{"compound": "Cd2SeTe", "space_group": "P3m1, no. 156", "system": "neutral selenium-on-cadmium antisite defect (next to 1 Se and 3 Te), calculated in a cell of 36 atoms", "method": "PBE", "average outward relaxation of the first-neighbor shell around the defect [Å]": 0.087, "largest host-atom relaxation distance [Å]": 0.159}
{"compound": "NbS2Cl2", "space_group": "C2/m, no. 12", "system": "neutral missing niobium atom, calculated in a cell of 30 atoms", "method": "PBE+D3(BJ)", "average outward relaxation of the first-neighbor shell around the defect [Å]": -0.011, "largest host-atom relaxation distance [Å]": 0.386}
{"compound": "CdZnSe2", "space_group": "P-4m2", "system": "neutral Zn vacancy, under +3% of biaxial strain in the (001) plane, 32-atom cell", "method": "PBEsol", "average outward relaxation of the first-neighbor shell around the defect [Å]": -0.059, "largest host-atom relaxation distance [Å]": 0.116}
{"compound": "GaSc5N6", "space_group": "P-6m2, no. 187", "system": "neutral missing nitrogen atom (site 4 of 4), calculated in a cell of 36 atoms", "method": "r2SCAN", "average outward relaxation of the first-neighbor shell around the defect [Å]": 0.062, "largest host-atom relaxation distance [Å]": 0.122}
{"compound": "TaNbC2", "space_group": "R-3m", "system": "neutral C vacancy, 28-atom cell", "method": "r2SCAN", "average outward relaxation of the first-neighbor shell around the defect [Å]": 0.105, "largest host-atom relaxation distance [Å]": 0.111}
{"compound": "Al8P3As5", "space_group": "Cm, no. 8", "system": "neutral arsenic-on-aluminum antisite defect (site 1 of 8), calculated in a cell of 32 atoms", "method": "PBE", "average outward relaxation of the first-neighbor shell around the defect [Å]": 0.135, "largest host-atom relaxation distance [Å]": 0.171}
{"compound": "Na2CuTiS4", "space_group": "P-6m2, no. 187", "system": "neutral missing copper atom, calculated in a cell of 32 atoms", "method": "PBEsol", "average outward relaxation of the first-neighbor shell around the defect [Å]": 0.163, "largest host-atom relaxation distance [Å]": 0.178}
{"compound": "In6SbAs4P", "space_group": "Cm", "system": "neutral Sb-on-In antisite (site 4 of 4), 36-atom cell", "method": "PBEsol", "average outward relaxation of the first-neighbor shell around the defect [Å]": 0.113, "largest host-atom relaxation distance [Å]": 0.170}
{"compound": "In2Ga3AlSb6", "space_group": "P3m1, no. 156", "system": "neutral aluminum-on-gallium antisite defect (site 1 of 3), calculated in a cell of 36 atoms", "method": "PBE", "average outward relaxation of the first-neighbor shell around the defect [Å]": 0.002, "largest host-atom relaxation distance [Å]": 0.004}
{"compound": "GeC (germanium carbide)", "space_group": "P-6m2, no. 187", "system": "neutral carbon-on-germanium antisite defect, calculated in a cell of 36 atoms", "method": "PBEsol", "average outward relaxation of the first-neighbor shell around the defect [Å]": -0.291, "largest host-atom relaxation distance [Å]": 0.291}
{"compound": "SnPS3", "space_group": "Pc", "system": "neutral Sn vacancy (9-fold site), 40-atom cell", "method": "rVV10", "average outward relaxation of the first-neighbor shell around the defect [Å]": -0.022, "largest host-atom relaxation distance [Å]": 0.585}
{"compound": "SiGe7", "space_group": "Cm", "system": "neutral Ge-on-Si antisite, 32-atom cell", "method": "PBE", "average outward relaxation of the first-neighbor shell around the defect [Å]": 0.039, "largest host-atom relaxation distance [Å]": 0.049}
{"compound": "Pt5InP", "space_group": "P4/mmm, no. 123", "system": "neutral missing phosphorus atom, calculated in a cell of 28 atoms", "method": "PBE", "average outward relaxation of the first-neighbor shell around the defect [Å]": -0.036, "largest host-atom relaxation distance [Å]": 0.058}
{"compound": "Hf2S2TeSe", "space_group": "P3m1, no. 156", "system": "neutral selenium-on-tellurium antisite defect (site 1 of 2), calculated in a cell of 36 atoms", "method": "PBE+D3(BJ)", "average outward relaxation of the first-neighbor shell around the defect [Å]": -0.050, "largest host-atom relaxation distance [Å]": 0.053}
{"compound": "Al2PSb", "space_group": "P-4m2, no. 115", "system": "neutral missing phosphorus atom, calculated in a cell of 32 atoms", "method": "PBEsol", "average outward relaxation of the first-neighbor shell around the defect [Å]": -0.272, "largest host-atom relaxation distance [Å]": 0.514}
{"compound": "ScZnInO4", "space_group": "R3m", "system": "neutral Zn vacancy, 28-atom cell", "method": "r2SCAN", "average outward relaxation of the first-neighbor shell around the defect [Å]": 0.266, "largest host-atom relaxation distance [Å]": 0.334}
{"compound": "Hf2ZrMoO8", "space_group": "Amm2, no. 38", "system": "neutral missing oxygen atom (site 3 of 6), calculated in a cell of 24 atoms", "method": "PBE", "average outward relaxation of the first-neighbor shell around the defect [Å]": -0.086, "largest host-atom relaxation distance [Å]": 0.206}
{"compound": "Sn2Ge3Si3", "space_group": "Pm, no. 6", "system": "neutral missing germanium atom (next to 2 Ge and 2 Si), calculated in a cell of 32 atoms", "method": "r2SCAN", "average outward relaxation of the first-neighbor shell around the defect [Å]": -0.633, "largest host-atom relaxation distance [Å]": 2.248}
{"compound": "Ga2PAs", "space_group": "R3m", "system": "neutral P vacancy (site 1 of 2), 32-atom cell", "method": "LDA", "average outward relaxation of the first-neighbor shell around the defect [Å]": -0.131, "largest host-atom relaxation distance [Å]": 0.554}
{"compound": "LiInO2 (lithium indium oxide)", "space_group": "P4/nmm, no. 129", "system": "neutral missing indium atom, (001) biaxial strain ε = +1.5% (indexed on the ordered crystal's axes), 32 atoms per cell", "method": "PBE+D3(BJ)", "average outward relaxation of the first-neighbor shell around the defect [Å]": 0.275, "largest host-atom relaxation distance [Å]": 0.288}
{"compound": "Cu3Au-type MnPt3", "system": "neutral missing manganese atom, calculated in a cell of 32 atoms", "method": "PBE", "average outward relaxation of the first-neighbor shell around the defect [Å]": -0.026, "largest host-atom relaxation distance [Å]": 0.026}
{"compound": "Ge3Si3N8", "space_group": "R3, no. 146", "system": "neutral missing germanium atom, calculated in a cell of 28 atoms", "method": "PBEsol", "average outward relaxation of the first-neighbor shell around the defect [Å]": 0.001, "largest host-atom relaxation distance [Å]": 0.124}
{"compound": "Mo4STe7", "space_group": "P3m1, no. 156", "system": "neutral missing tellurium atom (site 3 of 7), calculated in a cell of 36 atoms", "method": "rev-vdW-DF2", "average outward relaxation of the first-neighbor shell around the defect [Å]": 0.140, "largest host-atom relaxation distance [Å]": 0.229}
{"compound": "Sr4CaCl10", "space_group": "Immm, no. 71", "system": "neutral calcium-on-strontium antisite defect (site 2 of 2), calculated in a cell of 30 atoms", "method": "PBEsol", "average outward relaxation of the first-neighbor shell around the defect [Å]": -0.068, "largest host-atom relaxation distance [Å]": 0.069}